First-principles data

Crystal & Symmetry & Functional & Formation energy [eV per atom] \\
\hline
Ru2AlGe & Fm-3m & r²SCAN & -0.51 \\